LDA gives B₂CoFeNi₂ (space group Fmm2, No. 42) a density of states within about 0.2 eV of the Fermi level of 0.982 states/eV per atom, a spin polarisation near the Fermi level of -35.39 % and a largest spin moment on one atom of 1.910 μB.
HSE06@PBE gives BGa₃N₈Y₄ (space group Pm, No. 6) a calculated band gap of 1.47 eV.
LAK predicts that Ca₅OTe₄ (space group I4/mmm, No. 139) (remark: doubtful: it includes the strain energy of another functional's geometry) has a formation energy of -1.80 eV/atom.
PBE predicts that YMo2Fe10 (space group Immm) has a lattice constant a of 4.719 Å, a lattice constant b of 8.512 Å and a lattice constant c of 8.574 Å.